We ran RPBE on r2SCAN geometries on vanadium on the tantalum site in tantalum carbide (Fm-3m) (remark: not checked against measurements) and found that its V impurity formation energy, referenced to bulk V and bulk Ta is 0.48 eV.
When the (Sn<sub>Si</sub> + S<sub>O</sub>) complex in alpha-quartz silica (P3<sub>2</sub>21) (overall spin moment 0 μB when the defect charge is +2, 1 μB when it is +1, metastable arrangement when it is +1) is calculated with hybrid DFT (HSE06) (remark: it has rearranged away from the named sites; one charge is never the lowest (negative U)), the ε(+2/+1) − E<sub>v</sub> is 2.07 eV and the E<sub>c</sub> − ε(+2/+1) is 5.75 eV.
When a surface Co atom (bonded to 9 Co, and to Cl of the adsorbate; 0.1 Å above the adsorbate-free surface's top heavy atom; one of 5 alike) beside the adsorbed product of the step TiCl4 → TiCl3* + Cl* on bare Co(0001) (coverage 1.19 per nm²) is calculated with r2SCAN ΔSCF on r2SCAN+rVV10 geometries (remark: its lab check passed, but had no case like this; the product may have lower forms; about the mean of a spin-split line), the Co 2p3/2 binding energy shift relative to the substrate peak is -0.14 eV, the initial-state contribution to the substrate-referenced cobalt 2p3/2 binding-energy shift is -0.17 eV and the ΔBE_final(Co 2p3/2) vs. substrate peak is 0.03 eV.
We ran TASK on C replacing O near the interface of an amorphous HfO<sub>2</sub> layer on amorphous InGa<sub>3</sub>Zn<sub>2</sub>O<sub>8</sub> (z = 0.1 Å into amorphous HfO<sub>2</sub>, with z = 0 at interface 1) (remark: one site in one model; one charge is only metastable; includes a wider rearrangement of the stack; its depth differs with its charge; the same calculation in HSE06 missed its lab check) and found that its (+4/+3) charge transition level above the VBM of amorphous InGa<sub>3</sub>Zn<sub>2</sub>O<sub>8</sub> is 3.36 eV, its (+2/+1) charge transition level above the VBM of amorphous InGa<sub>3</sub>Zn<sub>2</sub>O<sub>8</sub> is 3.30 eV and its (+2/-2) charge transition level above the VBM of amorphous InGa<sub>3</sub>Zn<sub>2</sub>O<sub>8</sub> is 2.88 eV.
When the reaction Si-H + H2 → Si-H + H2 of one molecule with one Si-H bond in amorphous silicon nitride with excess silicon and 13 at.% incorporated H (SiN:H, simulated as Si<sub>52</sub>N<sub>56</sub>H<sub>16</sub>) (at one 1.5 Å bond picked for a low transition state, with the attacked Si bonded to 1 H, 1 N and 2 Si, and the leaving H to 1 Si, at the transition state) is calculated with r2SCAN+rVV10 (remark: the glass is a bond-switching model; a higher saddle may lie on the way), the partial-Hessian imaginary frequency (remaining host atoms fixed) is 504 cm-1, the Si(attacked)–H(leaving) distance is 1.82 Å, the internuclear distance r between the target silicon and the molecule's hydrogen atom that attacks it is 2.71 Å, the distance d(H–H) between the molecule's attacking atom and the atom being transferred is 1.36 Å and the r(H···H) between the transferring and leaving atoms is 0.84 Å.
When the (Sc<sub>Ga</sub> + F<sub>N</sub>) complex in wurtzite gallium nitride (charge +2, Cs symmetry, local vibrational mode: the only one, mainly a stretch of Sc-F, in a phonon gap) is calculated with PBEsol at r2SCAN's lattice (remark: its lab check passed, but had no case like this), the harmonic vibrational frequency is 414 cm-1.
We ran r2SCAN+rVV10 on a bilayer of boron phosphide on MoSSe (S-Mo-Se from the bottom) in AbA Cb stacking (stacking sequence read from the bottom up, capital letters denote anions, lattice-matched by strain) (remark: not checked against measurements) and found that its VBM at K relative to the vacuum level above is -5.199 eV, its layer-resolved VBM weight (layer 1, numbered bottom to top) is 70 %, its layer-resolved VBM weight (layer 2, numbered bottom to top) is 30 %, its E<sub>C</sub>(K) − E<sub>vac</sub>,top is -4.277 eV, its fraction of the CBM state localized on layer 1 from the bottom is 4 % and its fraction of the CBM state localized on layer 2 from the bottom is 96 %.
When gaseous HfCl(OMe)2 (name: chlorodimethoxohafnium) is calculated with G0W0@ωB97X-D3(BJ)//ωB97X-D3(BJ) (remark: not checked against measurements), the E<sub>B</sub> of occupied level 1 (numbered from the HOMO, degenerate levels grouped) is 6.7 eV, the E<sub>B</sub> of occupied level 2 (numbered from the HOMO, degenerate levels grouped) is 11.0 eV, the E<sub>B</sub> of occupied level 3 (numbered from the HOMO, degenerate levels grouped) is 11.3 eV, the E<sub>B</sub> of occupied level 4 (numbered from the HOMO, degenerate levels grouped) is 11.5 eV, the E<sub>B</sub> of occupied level 5 (numbered from the HOMO, degenerate levels grouped) is 11.6 eV and the E<sub>B</sub> of occupied level 6 (numbered from the HOMO, degenerate levels grouped) is 12.5 eV.
We ran DFT (PBEsol) on polar orthorhombic (Pca21) HfO2 with Y on 6.25% of the cation sites and compensating vacancies on 1.56% of the O sites ((001) film at +2% biaxial strain, one quasi-random Hf30Y2O63 cell, uniform polarization reversal with oxygen crossing the cation planes, through Pbcm) (remark: not checked against measurements) and found that its ΔE<sub>sw</sub> (switching barrier) is 168.0 meV per formula unit, its ΔE(reversed − initial), same dopant site occupancy is 3.6 meV per formula unit and its c-axis spontaneous polarization, half the polarization change on switching is 69.3 μC cm⁻².
When the (H<sub>i</sub> + B<sub>Be</sub>) complex in bromellite (beryllium oxide) (charge 0, Cs symmetry, local vibrational mode: the 3rd highest of 3, a bend or wag of H across its bond to B) is calculated with RPBE at r2SCAN's lattice, the harmonic vibrational frequency is 1633 cm-1.
We ran rev-vdW-DF2 on the band of the N-H stretch of hydrogen-bonded NH bonded to two Si (the lower in wavenumber of 2 such; one mode per cell) at the reacting site after the step N-H* + SiCl4 → N-SiCl3* + HCl on β-Si<sub>3</sub>N<sub>4</sub>(0001) with surface densities of 6.0 nm⁻² for NH<sub>2</sub> and 6.0 nm⁻² for NH (computational cell 1.5 nm² in area) (remark: not checked against measurements; the product may have lower forms) and found that its IR intensity per cell with the field normal to the surface is 150 km/mol.
When the band of the bend of OH bonded to two Al (the 2nd highest in wavenumber of 4 such; one mode per cell) at the reacting site after the step O-SiMe3* + AlMe3 → O-AlMe2* + SiMe4 (earlier: SiMe3(NMe2) binds at O-H and loses NMe2 as HNMe2) on OH-terminated α-Al<sub>2</sub>O<sub>3</sub>(0001) with 15.3 bridging OH nm⁻² (computational cell 1.4 nm² in area) is calculated with DFT (PBEsol) (remark: not checked against measurements; the product may have lower forms), the IR intensity per cell with the field normal to the surface is 29 km/mol.
When O vacancy close to the GaN(0001)/HfO<sub>2</sub> interface (amorphous HfO<sub>2</sub> on GaN(000-1) (N face), interface no. 2, 3.5 Å from the interface into the HfO<sub>2</sub>, site with 4 Hf nearest neighbours) is calculated with hybrid DFT (HSE06) (remark: one site in one model; one charge is only metastable; the glass itself may hold the carrier; includes a wider rearrangement of the stack; a nearby site is lower; a lower state of another sort isn't counted; not converged with the cell's size; a lower structure may be missing; this method missed its lab check; includes rebonding), the mass-weighted displacement ΔQ between charge states +2 and 0 is 30.0 amu^½ Å.
We ran r2SCAN+rVV10 on O-deficient, Be-doped monoclinic HfO<sub>2</sub> (P21/c), 3.12% of cation sites holding Be and 1.56% of O sites empty for charge neutrality (epitaxially strained to the (111) plane of the polar phase at -2% biaxial strain, in its own lowest-energy orientation, single Hf<sub>31</sub>BeO<sub>63</sub> SQS) (remark: not checked against measurements; the monoclinic phase is strongly distorted) and found that its total energy difference with respect to the Pca2_1 ferroelectric film is -8.7 meV per formula unit.
We ran DFT (r2SCAN) on an O atom (bonded to 4 In at 2.13 to 2.20 Å) in In<sub>2</sub>O<sub>3</sub> in the amorphous phase (defect-free quenched configuration #7) (remark: such values missed their lab check; a learned potential made the glass) and found that its ¹⁷O quadrupole coupling constant (C_Q) is -1.14 MHz and its asymmetry parameter η of the electric field gradient tensor is 0.35.
We ran optB88-vdW//rev-vdW-DF2 on RuO(CH<sub>2</sub>CHCHCH<sub>2</sub>)(a) → RuO(a) + CH<sub>2</sub>CHCHCH<sub>2</sub>(a) on the ruthenium (10-15) surface (remark: the same calculation in rev-vdW-DF2 missed its lab check; a bond is so stretched that an adsorbate may be little more than its pieces) and found that its reaction barrier measured from the adsorbed reactant is 0.19 eV.